With HSE06, we obtain for AgNbS3 [Cmcm] (remark: doubtful: it includes the strain energy of another functional's geometry) a formation energy from the elements of -0.75 eV per atom.
With SG4, we obtain for a Cs substitutional on Ra in RaAl2Te4 [I422] (substitution level 1/4) a ΔE_sub of 2.42 eV.
Calculations on a neutral H interstitial in ScAl5N6 [P-4m2] (48-atom cell, from the pure elements) with PBEsol yield a formation energy E_f of 1.42 eV.
With PET-OMat-S (machine-learned potential), we obtain for a neutral S vacancy (site 2 of 5) in ordered CdS0.875Se0.125 [Pmm2] (32-atom supercell, elemental reference states) a formation energy E_f of 2.79 eV.
With HSE06, we obtain for a neutral Nb vacancy (next to 3 Nb, 12 V and 1 Zr) in ZrNb3V8 [P3m1] (36-atom cell) a near-Fermi-level density of states (DOS, window half-width ≈ 0.4 eV) of 0.852 states/eV per atom.
With HSE06, we obtain for BaPdCl4(010) surface [Pbcn] (18.6 Å thick film) a theoretical band gap of 3.16 eV.
Calculations on Sn substituting for Fe (site 1 of 2) in FeCl3 [P1] (1 in 8) with DD-r2SCANH yield a theoretical maximum gap around the Fermi energy of 1.945 eV, a theoretical HOMO-LUMO energy gap ΔEHL of 1.699 eV, a cell spin magnetic moment of 4 Bohr magnetons and a largest single-site spin moment (m_max) of 4.040 Bohr magnetons.
Calculations on a neutral P vacancy (next to 1 Al and 3 Ga) in Ga5AlN4P2 [R3] (supercell of 24 atoms) with r²SCAN (remark: doubtful) yield a cell spin magnetic moment of 0.440 Bohr magnetons and a largest single-site spin moment (m_max) of 0.036 Bohr magnetons.